DFT results

CdGa4P4Se in R3m; HSE06; calculated band gap: 2.17 eV
K2TlVSe4 in I-42m, +2% uniaxial strain along [001]; PBEsol; calculated band gap: 1.15 eV
SrHgIn$_2$Ge in #107, -0.8% isotropic strain within the (110) plane; HSE06; calculated band gap: 0.00 eV
Al$_4$SbP$_3$ in #4, keeping the Al$_4$SbAs$_3$ lattice; HSE06; calculated band gap: 1.01 eV
A15 V$_3$Pt in #223, +0.8% isotropic strain within the (001) plane; HSE06; calculated band gap: 0.00 eV; vs measured: unstrained V3Pt (A15, Pm-3n): band gap = 0 eV (a metal, no gap)
NaSe in P-1; HSE06; calculated band gap: 2.06 eV
Nb$_4$GePN$_2$ in #187; HISS; calculated band gap: 0.00 eV
RbBe$_4$As$_3$ in #123, keeping the KBe$_4$As$_3$ lattice; evGW@r2SCAN; calculated band gap: 1.32 eV
Mg$_2$NbPb in #12; r²SCAN; calculated band gap: 0.00 eV
TiZrNi in #107; vdW-DF3-opt2; calculated band gap: 0.00 eV
Hf$_2$RhPt$_3$ in #99; HSE06; calculated band gap: 0.00 eV
AgCd2AlTe4 in I-42m, at 1.5 GPa; HSEsol; calculated band gap: 1.90 eV
Sc$_4$BSe$_3$ in #65; HSE06; calculated band gap: 0.00 eV
Ca$_2$PtAu in #123; HISS; calculated band gap: 0.00 eV
SrMg$_3$Cu$_2$ in #191; OFR2; calculated band gap: 0.00 eV
WMo$_2$Cr in #216, -0.75% isotropic strain within the (001) plane; HSE06; calculated band gap: 0.00 eV
LaSeCl in Pmmn; HSE06+D3(BJ); calculated band gap: 3.17 eV
RbCsMgBrCl$_3$ in #107, +2% isotropic strain within the (001) plane; r²SCAN; calculated band gap: 5.19 eV
Sr2RuH6 in Fm-3m, +2% biaxial strain in the (001) plane; HSE06; calculated band gap: 3.62 eV
Cs$_3$Ag$_2$Cl$_2$Br$_3$ in #139; DD-r2SCANH+SOC; calculated band gap: 5.40 eV
Fr$_2$NbOF$_5$ in #107, -3% axial strain in the [100] direction; HSE06; calculated band gap: 6.27 eV
Sr$_3$ZnO$_4$ in #65; HSE06; calculated band gap: 3.46 eV
ZrTi$_3$N$_4$ in #139; PBEsol+DMFT; calculated band gap: 0.00 eV
BeSe in P42/mnm; HSE06; calculated band gap: 3.74 eV; vs measured: BeSe (F-43m): band gap = 4.0 eV